Computed values

Q: What does r²SCAN give for cubic TaNb6In (Pm-3, no. 200)?
A: The calculated band gap is 0.00 eV.

Task: estimate the PET-MAD-S 1.6 (machine-learned potential) result for orthorhombic B4AlSb3As2 (Imm2, no. 44) (+1.5% uniaxial deformation along [001]).
Answer: lowest optical phonon at the zone centre (negative if imaginary) 78.49 cm⁻¹

Q: What does r2SCAN+SOC give for tetragonal LaCo2SiAs (I4mm, no. 107)?
A: The density of states within about 0.2 eV of the Fermi level is 0.506 states/eV per atom, the largest spin moment on one atom is 0.905 μB and the largest orbital moment on one atom, in size is 0.034 μB.

Task: estimate the OFR2 result for tetragonal Lu2SbO2 (I4/mmm, no. 139).
Answer: density of states within about 0.2 eV of the Fermi level 0.123 states/eV per atom

Q: What does GGA-PBEsol give for cubic ScRuNiAl (F-43m, no. 216)?
A: The bulk modulus is 165 GPa.

Task: estimate the PET-OMAD-S+D3(BJ) (machine-learned potential) result for rhombohedral Ca2CuO2I (R-3m, no. 166).
Answer: bulk modulus 60 GPa

Task: estimate the GGA-PBEsol result for monoclinic Y3Ag4InS8 (C2/m, no. 12).
Answer: formation energy -1.06 eV/atom

Experiment gives unstrained MgO (Fm-3m) a band gap of 7.6 eV.
Task: estimate the DSH result for MgO (shear strain of +3% between the [001] and [110] directions).
Answer: calculated smallest direct gap 8.345 eV